Calculated properties

When the gas-phase formation of Al(CH3O)2Cl and CH4 from Al(CH3O)(CH3)Cl and CH3OH by protonolysis is calculated with ωB97M-V//ωB97X-D3(BJ), the Eckart tunnelling factor κ at 100 °C for the highest TS is 1, the Eckart tunnelling factor κ at 200 °C for the highest TS is 1, the Eckart tunnelling factor κ at 300 °C for the highest TS is 1 and the Eckart tunnelling factor κ at 400 °C for the highest TS is 1.
We ran ωB97M-V//ωB97X-D3(BJ) on the gas-phase ligand exchange WBr5 + SiH2Cl2 → WBr4Cl + SiH2BrCl and found that its Eckart tunnelling factor κ at 100 °C for the highest TS is 1, its Eckart tunnelling factor κ at 200 °C for the highest TS is 1, its Eckart tunnelling factor κ at 300 °C for the highest TS is 1 and its Eckart tunnelling factor κ at 400 °C for the highest TS is 1.
We ran ωB97M-V//ωB97X-D3(BJ) on the formation of RhH(CH2CHCH2)(SH)(CO)2 from Rh(CH2CHCH2)(CO)2 and H2S by gas-phase oxidative addition and found that its Eckart tunnelling factor κ at 100 °C for the highest TS is 1.4, its Eckart tunnelling factor κ at 200 °C for the highest TS is 1.2, its Eckart tunnelling factor κ at 300 °C for the highest TS is 1.1 and its Eckart tunnelling factor κ at 400 °C for the highest TS is 1.1.
We ran ωB97M-V//ωB97X-D3(BJ) on the gas-phase reaction CoCp2 + Si(OH)3(Si(OH)3) → Co(Si(OH)3)Cp + Si(OH)3(cyclo[CHCHCHCHCH]) (second reactant: a molecular model of an oxygen vacancy, which is an Si-Si bond; surface modeled: silica) (remark: another of the model's groups binds in the highest saddle, which may lie too low) and found that its Eckart tunneling factor at the highest transition state (100 °C, doublet path) is 1, its Eckart tunneling factor at the highest transition state (200 °C, doublet path) is 1, its Eckart tunneling factor at the highest transition state (300 °C, doublet path) is 1 and its Eckart tunneling factor at the highest transition state (400 °C, doublet path) is 1.
We ran ωB97M-V//ωB97X-D3(BJ) on the gas-phase formation of InH3 and HF from InH2F and H2 by protonolysis and found that its Eckart tunnelling factor κ at 100 °C for the highest TS is 1.9, its Eckart tunnelling factor κ at 200 °C for the highest TS is 1.5, its Eckart tunnelling factor κ at 300 °C for the highest TS is 1.3 and its Eckart tunnelling factor κ at 400 °C for the highest TS is 1.2.
When the gas-phase ligand exchange MoHCp(CO)3 + SiH3N(CH3)2 → Mo(N(CH3)2)Cp(CO)3 + SiH4 is calculated with ωB97M-V//ωB97X-D3(BJ), the Eckart tunnelling factor κ at 100 °C for the highest TS is 1, the Eckart tunnelling factor κ at 200 °C for the highest TS is 1, the Eckart tunnelling factor κ at 300 °C for the highest TS is 1 and the Eckart tunnelling factor κ at 400 °C for the highest TS is 1.
We ran ωB97M-V//ωB97X-D3(BJ) on the gas-phase insertion MoCp2Cl2 + SiCl2 → Mo(SiCl3)Cp2Cl (remark: spin-contaminated) and found that its Eckart tunnelling factor κ at 100 °C for the highest TS is 1.1, its Eckart tunnelling factor κ at 200 °C for the highest TS is 1.1, its Eckart tunnelling factor κ at 300 °C for the highest TS is 1 and its Eckart tunnelling factor κ at 400 °C for the highest TS is 1.
We ran ωB97M-V//ωB97X-D3(BJ) on the gas-phase formation of Zr(CH3O)2Cl2 and HCl from Zr(CH3O)Cl3 and CH3OH by protonolysis and found that its Eckart tunnelling factor κ at 100 °C for the highest TS is 1.1, its Eckart tunnelling factor κ at 200 °C for the highest TS is 1, its Eckart tunnelling factor κ at 300 °C for the highest TS is 1 and its Eckart tunnelling factor κ at 400 °C for the highest TS is 1.
We ran ωB97M-V//ωB97X-D3(BJ) on the exchange reaction MoO2Cl2(g) + GeH4(g) → MoH(O)2Cl(g) + GeH3Cl(g) and found that its Eckart tunnelling factor κ at 100 °C for the highest TS is 1.1, its Eckart tunnelling factor κ at 200 °C for the highest TS is 1, its Eckart tunnelling factor κ at 300 °C for the highest TS is 1 and its Eckart tunnelling factor κ at 400 °C for the highest TS is 1.
When the gas-phase protolysis SiH(N(CH3)2)(OH)2 + H2O → Si(N(CH3)2)(OH)3 + H2 is calculated with ωB97M-V//ωB97X-D3(BJ), the Eckart tunnelling factor κ at 100 °C for the highest TS is 2.5, the Eckart tunnelling factor κ at 200 °C for the highest TS is 1.7, the Eckart tunnelling factor κ at 300 °C for the highest TS is 1.4 and the Eckart tunnelling factor κ at 400 °C for the highest TS is 1.3.
When the gas-phase ligand exchange Ru(CH3)Cp(CO)2 + AlCl3 → RuCpCl(CO)2 + Al(CH3)Cl2 is calculated with ωB97M-V//ωB97X-D3(BJ), the Eckart tunnelling factor κ at 100 °C for the highest TS is 1, the Eckart tunnelling factor κ at 200 °C for the highest TS is 1, the Eckart tunnelling factor κ at 300 °C for the highest TS is 1 and the Eckart tunnelling factor κ at 400 °C for the highest TS is 1.
When the gas-phase formation of Mo(OH)2F4 and HF from Mo(OH)F5 and H2O by protonolysis is calculated with ωB97M-V//ωB97X-D3(BJ), the Eckart tunnelling factor κ at 100 °C for the highest TS is 1.2, the Eckart tunnelling factor κ at 200 °C for the highest TS is 1.1, the Eckart tunnelling factor κ at 300 °C for the highest TS is 1.1 and the Eckart tunnelling factor κ at 400 °C for the highest TS is 1.
We ran ωB97M-V//ωB97X-D3(BJ) on the exchange reaction TiH3F(g) + SiH4(g) → TiH4(g) + SiH3F(g) and found that its Eckart tunnelling factor κ at 100 °C for the highest TS is 1, its Eckart tunnelling factor κ at 200 °C for the highest TS is 1, its Eckart tunnelling factor κ at 300 °C for the highest TS is 1 and its Eckart tunnelling factor κ at 400 °C for the highest TS is 1.
We ran ωB97M-V//ωB97X-D3(BJ) on ReF6 + (CH3)3CNH2 → Re((CH3)3CNH)F5 + HF (protonolysis, gas phase) and found that its Eckart tunnelling factor κ at 100 °C for the highest TS is 1.2, its Eckart tunnelling factor κ at 200 °C for the highest TS is 1.1, its Eckart tunnelling factor κ at 300 °C for the highest TS is 1.1 and its Eckart tunnelling factor κ at 400 °C for the highest TS is 1.1.
We ran ωB97M-V//ωB97X-D3(BJ) on the gas-phase insertion TaH3Cp2 + SiF2 → TaH2(SiHF2)Cp2 and found that its Eckart tunnelling factor κ at 100 °C for the highest TS is 1, its Eckart tunnelling factor κ at 200 °C for the highest TS is 1, its Eckart tunnelling factor κ at 300 °C for the highest TS is 1 and its Eckart tunnelling factor κ at 400 °C for the highest TS is 1.
We ran ωB97M-V//ωB97X-D3(BJ) on the gas-phase Rh(hfac)(CO) + H2O oxidative addition yielding RhH(hfac)(OH)(CO) (hfac: hexafluoroacetylacetonate) and found that its Eckart tunnelling factor κ at 100 °C for the highest TS is 2, its Eckart tunnelling factor κ at 200 °C for the highest TS is 1.5, its Eckart tunnelling factor κ at 300 °C for the highest TS is 1.4 and its Eckart tunnelling factor κ at 400 °C for the highest TS is 1.3.
When the addition MoO2(acac)2(g) + SiH4(g) → Mo(SiH3O)(acac)2(OH)(g) (acac: acetylacetonate) is calculated with ωB97M-V//ωB97X-D3(BJ) (ωB97X-V for some structures), the Eckart tunnelling correction κ at 100 °C for the highest transition state in the singlet channel is 4.4, the Eckart tunnelling correction κ at 200 °C for the highest transition state in the singlet channel is 2.3, the Eckart tunnelling correction κ at 300 °C for the highest transition state in the singlet channel is 1.7 and the Eckart tunnelling correction κ at 400 °C for the highest transition state in the singlet channel is 1.5.
When the gas-phase protolysis ZrClI3 + HI → ZrI4 + HCl is calculated with ωB97M-V//ωB97X-D3(BJ), the Eckart tunnelling factor κ at 100 °C for the highest TS is 1.2, the Eckart tunnelling factor κ at 200 °C for the highest TS is 1.1, the Eckart tunnelling factor κ at 300 °C for the highest TS is 1.1 and the Eckart tunnelling factor κ at 400 °C for the highest TS is 1.1.
When the gas-phase exchange Ru(CH2CHCH2)2(cod) + Si2H6 = RuH(CH2CHCH2)(cod) + CH2CHCH2SiH2SiH3 (cod: 1,5-cyclooctadiene) is calculated with ωB97M-V//ωB97X-D3(BJ), the Eckart tunnelling factor κ at 100 °C for the highest TS is 1, the Eckart tunnelling factor κ at 200 °C for the highest TS is 1, the Eckart tunnelling factor κ at 300 °C for the highest TS is 1 and the Eckart tunnelling factor κ at 400 °C for the highest TS is 1.
When the gas-phase abstraction Pt(CH3)2(cod) + NH2 → Pt(CH2)(CH3)(cod) + NH3 (cod: 1,5-cyclooctadiene) is calculated with ωB97M-V//ωB97X-D3(BJ), the Eckart tunnelling factor κ at 100 °C for the highest TS is 4.9, the Eckart tunnelling factor κ at 200 °C for the highest TS is 2.7, the Eckart tunnelling factor κ at 300 °C for the highest TS is 2 and the Eckart tunnelling factor κ at 400 °C for the highest TS is 1.7.
When the vapor-phase reaction Cp₂MoH₂ + TiCl4 ⟶ Cp₂Mo(H)Cl + TiHCl3 is calculated with ωB97M-V//ωB97X-D3(BJ), the Eckart tunnelling factor κ at 100 °C for the highest TS is 1, the Eckart tunnelling factor κ at 200 °C for the highest TS is 1, the Eckart tunnelling factor κ at 300 °C for the highest TS is 1 and the Eckart tunnelling factor κ at 400 °C for the highest TS is 1.
We ran ωB97M-V//ωB97X-D3(BJ) on the gas-phase formation of Ru(NH2)3F2 and HF from Ru(NH2)2F3 and NH3 by protonolysis and found that its Eckart tunnelling factor κ at 100 °C for the highest TS is 1.2, its Eckart tunnelling factor κ at 200 °C for the highest TS is 1.1, its Eckart tunnelling factor κ at 300 °C for the highest TS is 1.1 and its Eckart tunnelling factor κ at 400 °C for the highest TS is 1.1.
We ran ωB97M-V//ωB97X-D3(BJ) on the exchange reaction SiH2I2(g) + SiCl(CH3)3(g) → SiHClI2(g) + SiH(CH3)3(g) and found that its Eckart tunnelling factor κ at 100 °C for the highest TS is 1, its Eckart tunnelling factor κ at 200 °C for the highest TS is 1, its Eckart tunnelling factor κ at 300 °C for the highest TS is 1 and its Eckart tunnelling factor κ at 400 °C for the highest TS is 1.
We ran ωB97M-V//ωB97X-D3(BJ) on the gas-phase formation of GeF4 and H2 from GeHF3 and HF by protonolysis and found that its Eckart tunnelling factor κ at 100 °C for the highest TS is 3.2, its Eckart tunnelling factor κ at 200 °C for the highest TS is 1.9, its Eckart tunnelling factor κ at 300 °C for the highest TS is 1.5 and its Eckart tunnelling factor κ at 400 °C for the highest TS is 1.4.